Calculated properties

CuAu [P4/mmm], cleavage along the (001) plane, L10 structure, cut between atomic planes 1.79 Å apart, with Cu outermost on one side and Au on the other by r2SCAN → surface broken bond density D_b 49.4 per nm², elastic stiffness C′_33 (x′_3 along the plane normal) 162 GPa
alpha-quartz SiO2, substitutional Al impurity at the Si site neighboring a substitutional Ge impurity at the Si site, net spin 2 μB at charge +1 and 1 μB at charge 0, in a metastable form at charge +1 by HISS (remark: the pair isn't bound at some charges; the carrier changes its orbital on the way; such barriers missed their lab check, and real ones can be far lower) → E_b,p (classical, CC diagram, q = 0 before capture) 0.13 eV
BAs (F-43m) at a substitutional C doping level of 5.7×10²⁰ cm⁻³ (As-site dopant fraction x = 1.56%), periodic array of neutral dopants, at the undoped r2SCAN lattice, no spin-orbit coupling by r2SCAN (remark: not checked against measurements) → Ω_cell × rms hole–dopant matrix element M_kk′ for k and k′ 0.57 Å⁻¹ apart at 0.35 eV from the band edge 15 eV Å³
NiAl3 [Pnma], cementite-type structure, axes c < a < b, in tension along [100], other stresses relaxed by r2SCAN → σ_true at 1% tensile strain 1.72 GPa, σ_true at 2.5% tensile strain 4.32 GPa, σ_true at 5% tensile strain 8.25 GPa, σ_true at 7.5% tensile strain 11.4 GPa, σ_true at 10% tensile strain 13.0 GPa, σ_true at 12.5% tensile strain 13.3 GPa
regular As-As bond with added H near the interface of Al2O3 on As-terminated In0.5Ga0.5As(001), 1.2 Å into the In0.5Ga0.5As from interface 2, the lower As-terminated (001) face of In0.5Ga0.5As against Al2O3 by HISS (remark: one site in one model; one charge is only metastable; the passivant doesn't stay bonded at the defect; includes a wider rearrangement of the stack; the same calculation in HSE06 missed its lab check) → E_t − E_v (+2/+1), In0.5Ga0.5As -1.47 eV, E_t − E_v (+1/0), In0.5Ga0.5As 1.04 eV
amorphous InGaZnO4 with 6.9 OH/nm², band of the bend of OH bonded to Ga (the lower in wavenumber of 2 such; one mode per cell) at the reacting site before the step O-GaMe2* + H2O → O-GaMe(OH)* + CH4 (earlier: GaMe3 binds at O-H and loses Me as CH4), 1.2 nm² cell by PBEsol (remark: such values missed their lab check in r2SCAN+rVV10; one small patch, and a learned potential made the glass; noisy force constants) → harmonic wavenumber 810 cm-1
zinc-blende GaP [F-43m], vacancy of P next to interstitial H, charge -1, spin 1/2, about Cs symmetry, nucleus: Ga with 1 H at 2.29 Å and 3 P at 2.39 to 2.40 Å, with the most spin by HSE06 (remark: the isotropic part lacks core polarization) → isotropic hf interaction constant a of ⁶⁹Ga 2409 MHz, Ga-69 dipolar hyperfine constant A_dip (A∥ = A_iso + 2A_dip) 73.3 MHz
GaN, substitutional O impurity at the N site neighboring F in an interstitial position, charge 0, Cs symmetry, local vibrational mode: the highest of 5, mostly of atoms other than the defect's O and F by r2SCAN (remark: may lie within the host's longitudinal optical band) → fraction of the mode's kinetic energy on an N atom 2.35 Å from the defect's F (larger fraction of 2 such atoms) 0.42, fractional contribution to the mode's kinetic energy from the smaller contributor of 2 nitrogen atoms 2.35 Å from the defect's fluorine 0.39, fraction of the mode's kinetic energy localized on the defect's F atom 0.07
Si3N4 on (001) silicon, N atom (bonded to 3 Si at 1.76 to 1.82 Å; 3.6 Å from the defect's centre; 0.3 Å into the amorphous Si3N4 from the interface) at an N vacancy with added H (charge 0; 0.3 Å into the amorphous Si3N4 from the interface) in a stack by HSE06 ΔSCF (remark: atoms' shifts narrowly missed their lab check; one small model of the interface; atoms move off their sites) → E_B − ⟨E_B⟩ for N 1s (average taken inside the amorphous Si3N4 without the defect) 0.09 eV
Cl_i defect in amorphous In-Zn oxide, cation ratio In:Zn = 1:1, mean over sites by HSE06 (remark: a learned potential made the glass; not checked against measurements; a lower hop is often missed; one hop doesn't show how mobile it is) → lowest E_m for one Cl hop, q = -1 1.45 eV
Cu3Sn [Pmmn], cleavage along the (011) plane, D0a structure, axes b < c < a, cut between atomic planes 0.61 Å apart, with Cu outermost on both sides by PBEsol on rescaled r2SCAN geometries (remark: not checked against measurements) → relaxed cleavage energy (sum over both faces, 1×1 cell) 2.55 J/m², sum of the unrelaxed surface energies of the two cleavage faces (γ_1 + γ_2) 2.95 J/m², maximum traction under rigid separation (estimated at the r2SCAN peak-traction opening) 18.0 GPa
individual Ag atom on the (0001) surface of Hf by r2SCAN+rVV10 (remark: this method missed its lab check on metal adatoms; the slab's magnetism may be an artefact) → atomic adsorption energy with respect to the isolated atom (negative means binding) -3.354 eV